Relaxed structures from a DFT study of Ca on Hf's site next to S on O's site in HfO2 (P21/c); on the O site with 3 Hf at a mean 2.08 Å

They can include metastable forms, forms that only their symmetry keeps from distorting, and reference structures, such as a clean host or a free molecule. Many lattices were held, and may come from another functional. Learned potentials proposed many of the starting structures, and made any amorphous part.

A supercell with the defect (1 Ca, 47 Hf, 95 O and 1 S atoms, charge +1, net moment 1 μB), relaxed in HSE06:
144
Lattice="-4.2489 10.3633 -5.2169 4.2489 10.3633 5.2169 11.0918 -5.1816 -5.2374" pbc="T T T"
Hf 7.595 5.297 -8.875
O 6.126 6.503 -7.891
O 6.626 3.853 -7.705
O 6.649 9.014 -7.716
O 8.462 0.91 -7.064
O 8.503 6.122 -7.146
O 8.486 11.229 -7.066
O 3.348 5.999 -7.011
Hf 5.09 10.138 -6.754
Hf 5.061 4.954 -6.715
Hf 7.302 2.391 -6.304
Hf 2.238 7.502 -6.291
Hf 7.293 7.549 -6.312
O -1.208 8.696 -6.053
O 9.001 -1.718 -6.039
O 3.906 3.425 -6.002
O 8.992 3.532 -6.009
O 3.929 8.618 -6.041
O 8.997 8.655 -6.013
O 10.838 1.314 -5.371
O 10.856 6.443 -5.361
O 5.731 11.618 -5.354
O 10.829 11.57 -5.36
O 5.748 1.27 -5.339
O 0.622 6.44 -5.328
O 5.734 6.429 -5.32
O 0.742 11.622 -5.347
O 10.768 -3.994 -5.212
O 11.213 -1.155 -5.085
O 6.206 3.925 -5.104
O 1.142 9.087 -5.127
O 6.217 9.1 -5.11
O -1.947 11.842 -4.558
O 8.067 6.862 -4.457
O 8.023 12.05 -4.457
O 8.073 1.732 -4.446
O 2.944 6.905 -4.413
O 2.975 12.107 -4.409
Hf 9.761 -2.393 -4.152
Hf 9.789 2.835 -4.162
Hf 9.761 7.982 -4.152
Hf -0.318 13.249 -4.161
Hf 4.634 2.801 -4.128
Hf -0.463 7.971 -4.113
Hf 4.665 7.976 -4.141
Hf 9.699 13.137 -4.15
Hf 4.686 13.175 -4.14
Hf 6.937 0.227 -3.751
Hf 11.959 0.216 -3.721
Hf 1.742 5.388 -3.696
Hf 6.881 5.389 -3.699
Hf 12.013 5.397 -3.714
Hf 1.795 10.6 -3.691
Hf 6.861 10.562 -3.7
Hf 11.96 10.572 -3.721
Hf 6.87 15.761 -3.712
O 8.606 -0.856 -3.431
O 3.477 4.323 -3.427
O 8.589 4.304 -3.402
O -1.701 9.407 -3.365
O 3.487 9.494 -3.432
O 8.567 9.464 -3.399
O 3.512 14.701 -3.418
O 8.581 14.663 -3.405
O 5.324 1.311 -2.733
O 10.417 1.335 -2.748
O 5.331 6.52 -2.73
O 10.441 6.512 -2.741
O 0.18 6.573 -2.723
O 0.216 11.724 -2.746
O 5.312 11.692 -2.739
O 10.396 11.705 -2.737
O 5.309 16.878 -2.726
O 0.548 3.996 -2.638
O 5.892 -1.394 -2.544
O 5.795 3.839 -2.508
O 10.913 3.849 -2.53
O 5.783 9.022 -2.501
O 10.879 9.033 -2.514
O 0.666 9.065 -2.521
O 0.696 14.242 -2.504
O 5.801 14.196 -2.508
O 7.602 0.849 -1.818
O 2.481 6.031 -1.806
O 7.637 6.069 -1.812
O 12.757 6.067 -1.829
O 2.511 11.242 -1.821
O 7.61 11.239 -1.808
O 2.525 16.451 -1.81
Hf 4.552 -0.244 -1.553
Hf 4.207 10.141 -1.557
Hf -0.942 4.992 -1.532
Hf 4.227 4.975 -1.541
Hf 9.36 4.981 -1.547
Hf -0.9 10.17 -1.544
Hf 9.33 10.159 -1.539
Hf -0.921 15.294 -1.537
Hf 4.234 15.33 -1.536
Hf 6.511 2.416 -1.093
Hf 11.551 2.368 -1.122
Ca 1.243 2.609 -1.143
Hf 6.449 7.549 -1.101
Hf 1.316 7.565 -1.101
Hf 11.556 7.563 -1.104
Hf 1.33 12.744 -1.079
Hf 6.431 12.738 -1.091
Hf 1.264 17.87 -1.083
O 3.251 3.424 -0.799
O 8.21 3.466 -0.816
O 13.249 3.465 -0.832
O 3.042 8.637 -0.811
O 8.123 8.699 -0.756
O 3.043 13.841 -0.799
S 2.366 0.274 -0.456
O 4.88 11.601 -0.158
O 4.889 6.443 -0.115
O 9.96 6.467 -0.123
O 10.494 3.943 0.089
O 5.483 3.953 0.138
O 0.255 9.124 0.096
O 5.332 9.094 0.088
O 10.46 9.125 0.089
O 0.226 14.267 0.101
O 5.367 14.278 0.074
O 0.163 19.353 0.144
O 2.068 6.878 0.784
O 12.26 6.919 0.802
O 7.184 6.956 0.811
O 2.092 12.064 0.782
O 2.079 17.244 0.765
O 7.145 12.072 0.898
Hf 3.753 7.963 1.077
Hf 8.904 8.007 1.073
Hf 3.785 13.188 1.078
Hf 5.936 10.507 1.407
Hf 6.052 5.433 1.532
O 2.576 4.211 1.788
O 2.633 9.483 1.817
O 2.514 14.63 1.811
O 7.731 9.59 1.932
O 4.536 11.624 2.437
O 4.431 6.514 2.497
O 4.966 9.03 2.736
Hf 3.374 10.165 3.725
